Computed values

At the rev-vdW-DF2 level, CH$_{3}$CHCH$_{2}$* on Al/Co-terminated CoAl(110) (remark: this method missed its lab check) shows an adsorption energy E$_{ads}$ (negative = bound) of -1.39 eV and a ΔE$_{f}$ [CH$_{4}$(g)/H$_{2}$(g) reference] of 1.44 eV.
At the RPBE-D3//r2SCAN+rVV10 level, NMe3 adsorbed on β-Si3N4(0001) with 6.0 NH2 and 6.0 NH per nm² (coverage 0.67 × 10¹⁴ cm⁻², molecular state) (remark: not checked against measurements) shows an adsorption energy (negative if bound) of -0.40 eV.
At the optB88-vdW//rev-vdW-DF2 level, C$_{2}$H$_{4}$* on Si-terminated C54-TiSi$_{2}$(111) (remark: the same calculation in rev-vdW-DF2 missed its lab check) shows an adsorption energy E$_{ads}$ (negative = bound) of -0.77 eV and a ΔE$_{f}$ [CH$_{4}$(g)/H$_{2}$(g) reference] of 1.54 eV.
According to ωB97M-V//r2SCAN+rVV10, CHF$_{3}$ on clean α-Al$_{2}$O$_{3}$(0001) (coverage 0.73 × 10¹⁴ cm⁻², molecular state) (remark: not checked against measurements) has an adsorption energy (negative if bound) of -0.81 eV.
According to r2SCAN+rVV10, O$_{3}$ on θ-TaN(0001) with a full NH layer in place of the next N layer (coverage 1.12 × 10¹⁴ cm⁻², molecular state) (remark: not checked against measurements; an idealized termination; at best metastable, as a reacted form is lower in r2SCAN+rVV10) has an adsorption energy (negative if bound) of -1.31 eV.
At the rev-vdW-DF2 level, TaCl$_{5}$ on θ = 0.5 ML O (threefold hollows, 2×1) on Mo(110) (coverage 0.89 × 10¹⁴ cm⁻², molecular state) (remark: not checked against measurements; at best metastable, as a reacted form is lower in r2SCAN+rVV10) shows an adsorption energy (negative if bound) of -1.77 eV.
According to CCSD(T)-corrected RPA+rSE//r2SCAN+rVV10, H2O adsorbed on amorphous SiO2 with 4.1 OH per nm² (coverage 0.69 per nm², intact) (remark: this method missed its lab check; one small patch, and a learned potential made the glass; the surface is metastable, as it has a lower form) has an adsorption energy (negative if bound) of -0.70 eV.
According to r2SCAN+rVV10, BMe3 adsorbed on bare Rh(111) (coverage 1.01 per nm², intact) (remark: this method missed its lab check) has an adsorption energy (negative if bound) of -1.04 eV.
According to RPBE//rev-vdW-DF2, atomic Cl adsorbed on Ni/Si-terminated NiSi(111) precovered with 2.6 Si per nm² (1.16 nm² cell) (remark: the same calculation in rev-vdW-DF2 missed its lab check on clean surfaces) has an adsorption energy E$_{ads}$ (negative = bound) of -3.17 eV and a coverage-induced change in adsorption energy from the clean surface (positive if weaker) of 0.28 eV.
At the r2SCAN+rVV10//rev-vdW-DF2 level, N$_{2}$ on the (111) surface of iridium precovered with 3.9 NH species per nm² (A = 1.03 nm²) (remark: the same calculation in rev-vdW-DF2 missed its lab check on clean surfaces; the layer rearranges into a lower form than its reference; the search may have missed a lower arrangement of the layer) shows an adsorption energy E$_{ads}$ (negative = bound) of -0.72 eV and a coverage-induced change in adsorption energy from the clean surface (positive if weaker) of 0.05 eV.
At the ωB97M-V//r2SCAN+rVV10 level, AlMe3 adsorbed on GaN(0001), with NH2 on three in four of the top Ga atoms and NH3 on the rest (coverage 0.95 × 10¹⁴ cm⁻², molecular state) (remark: not checked against measurements; the slab has an unscreened polarization field; counts from the monomer, though the vapour can be largely dimers) shows an adsorption energy (negative if bound) of -1.13 eV.
At the rev-vdW-DF2//r2SCAN+rVV10 level, atomic Cl adsorbed on fluorinated monoclinic ZrO2(-111), with 18.0 F per nm² (adsorbate loading of 0.75 per nm²) (remark: not checked against measurements; the surface is metastable, as it has a lower form) shows an adsorption energy (negative if bound) of -0.39 eV and an adsorption energy using one-half the total energy of free Cl$_{2}$ as the zero of 1.02 eV.
At the rev-vdW-DF2//r2SCAN+rVV10 level, HfF$_{4}$ on Si(100)-(2×1) with each dimer atom capped by a single Cl (coverage 0.85 × 10¹⁴ cm⁻², molecular state) (remark: not checked against measurements; at best metastable, as a reacted form is lower in r2SCAN+rVV10) shows an adsorption energy (negative if bound) of -0.37 eV.
According to r2SCAN+rVV10, AlEt3 adsorbed on bare Ru(0001) (coverage 0.99 per nm², intact) (remark: this method missed its lab check; partly dissociated, with a bond stretched by over 18%; counts from the monomer, though the vapour can be largely dimers) has an adsorption energy (negative if bound) of -2.96 eV.
According to HSE06-D3//r2SCAN+rVV10, MoOCl$_{4}$ on amorphous HfO$_{2}$ with 6.7 OH/nm² (coverage 0.84 × 10¹⁴ cm⁻², molecular state) (remark: not checked against measurements; one small patch, and a learned potential made the glass; at best metastable, as a reacted form is lower in r2SCAN+rVV10; a bond of the surface opens) has an adsorption energy (negative if bound) of -2.27 eV.
At the RPBE-D3//r2SCAN+rVV10 level, BF3 adsorbed on bare Si0.5Ge0.5(100), with buckled dimers (p(2×2)) (coverage 0.82 per nm², intact) (remark: the same calculation in r2SCAN+rVV10 missed its lab check; one random arrangement of the alloy; at best metastable, as a reacted form is lower in r2SCAN+rVV10) shows an adsorption energy (negative if bound) of -0.20 eV.
At the optB88-vdW//rev-vdW-DF2 level, cyclo[CH$_{2}$CH$_{2}$CH$_{2}$CHCH] on Ru/Si-terminated CsCl-type RuSi(110) (remark: the same calculation in rev-vdW-DF2 missed its lab check) shows an adsorption energy E$_{ads}$ (negative = bound) of -1.02 eV and a ΔE$_{f}$ [CH$_{4}$(g)/H$_{2}$(g) reference] of 3.78 eV.
According to r2SCAN+rVV10//rev-vdW-DF2, CH$_{3}$CHCHC(CH$_{3}$)O* on Al/Rh-terminated RhAl(110) (remark: the same calculation in rev-vdW-DF2 missed its lab check) has an adsorption energy E$_{ads}$ (negative = bound) of -1.94 eV and an E$_{form}$ (ref. CH$_{4}$(g), H$_{2}$O(g), H$_{2}$(g)) of 4.14 eV.
At the r2SCAN+rVV10 level, CH$_{4}$ on anatase TiO$_{2}$(101) fluorinated to 5.2 nm⁻² terminal F plus 5.2 nm⁻² bridging F (coverage 0.86 × 10¹⁴ cm⁻², molecular state) (remark: not checked against measurements) shows an adsorption energy (negative if bound) of -0.13 eV.
According to vdW-DF2, tricarbonyl(1,3-cyclohexadiene)ruthenium adsorbed on Co(0001), with a full layer of H in fcc hollows (coverage 1.19 × 10¹⁴ cm⁻², molecular state) (remark: not checked against measurements) has an adsorption energy (negative if bound) of -0.54 eV.
According to vdW-DF2, trifluoroacetylacetone (enol) adsorbed on bare Cu(111) (coverage 1.14 × 10¹⁴ cm⁻², molecular state) (remark: the same calculation in r2SCAN+rVV10 missed its lab check) has an adsorption energy (negative if bound) of -0.52 eV.
At the r2SCAN+rVV10 level, tricarbonyl(2,3-dimethylbutadiene)ruthenium adsorbed on TiN(111), with a full layer of O in the places of the next N, and H on one O in three (coverage 1.08 × 10¹⁴ cm⁻², molecular state) (remark: not checked against measurements; an idealized termination) shows an adsorption energy (negative if bound) of -0.85 eV.
According to ωB97M-V//r2SCAN+rVV10, AlCl3 adsorbate on an InP(100)-(2×2) slab ending in P dimers that each hold one H atom (associative (non-dissociative) adsorption at 0.72 nm⁻²) (remark: not checked against measurements; counts from the monomer, though the vapour can be largely dimers) has an adsorption energy (negative if bound) of -1.89 eV.
According to rev-vdW-DF2//r2SCAN+rVV10, atomic F adsorbed on fluorinated bixbyite In2O3(111), with 10.1 F per nm² (adsorbate loading of 0.56 per nm²) (remark: not checked against measurements; the gap nearly closes, so it's sensitive to the cell and method; one of several forms of this termination; a bond of the surface opens) has an adsorption energy (negative if bound) of -1.99 eV and an adsorption energy using one-half the total energy of free F$_{2}$ as the zero of -0.81 eV.